Simulation summary

CdHgZnS3 (Imm2); GGA-PBEsol (remark: without LO-TO splitting); highest zone-center phonon frequency: 296 cm-1